Calculated properties

| Formula | Space group | System | Functional | Remark | Result |
|---|---|---|---|---|---|
| trigonal ordered MoS0.5Se1.5 | P3m1, #156 | - | HSE03 | - | calculated band gap 1.00 eV |
| trigonal GaSbAl2N2As2 | P3m1, #156 | (1,1) superlattice | MACE-MPA-0 (machine-learned potential) | - | atomic volume 18.7 Å^3/atom |
| tetragonal WGe2 | I4/mmm, #139 | - | SevenNet-0 (machine-learned potential) | - | bulk modulus 166 GPa |
| trigonal ordered Zr0.5Ti0.5 | P-3m1, #164 | (4,4) superlattice | PBEsol | - | electronic density of states near the Fermi level (within about 0.4 eV) 1.224 states/eV per atom |
| CdCl2 | - | nanosheet, bilayer, 180° twist, Cl on top of Cl | LDA | - | CBM depth below vacuum 4.26 eV |
| HfSeTe | - | nanosheet | PBE+D3(BJ) | - | electronic density of states near the Fermi level (within about 0.2 eV) 0.222 states/eV per atom |
| ZrWN2 | P-3m1 | 3 + 3 superlattice | PBEsol | - | ρ 11.47 g/cm³; mean distance to the closest neighbouring atom 2.216 angstrom; lattice parameter a 2.959 angstrom; unit-cell parameter c 17.37 angstrom; mean interatomic distance between tungsten and its 6 nearest neighbouring atoms 2.199 angstrom; mean interatomic distance between zirconium and its 6 nearest neighbouring atoms 2.281 angstrom |
| monoclinic PdSnTe2 | P2_1/m, #11 | - | LDA | - | electronic density of states near the Fermi level (within about 0.4 eV) 0.432 states/eV per atom |
| WS2 | - | nanosheet, bilayer, 0° twist, S atop S | HSE06@PBE | - | IP 5.73 eV |
| ordered In0.5Ga0.5Se | - | nanosheet, bilayer, 0° twist, Se atop Ga | GLLB-SC | - | calculated band gap 1.81 eV |
| rhombohedral AlGaPAs | R3m, #160 | (2,2) superlattice | PBEsol | doubtful | one-third of the trace of the high-frequency dielectric tensor 10.14; directionally averaged long-wavelength refractive index 3.185 |
| Ru2Co2Zn2SiGe | P-4m2 | 2 + 2 superlattice | PBEsol | - | atomic volume 12.0 Å^3/atom |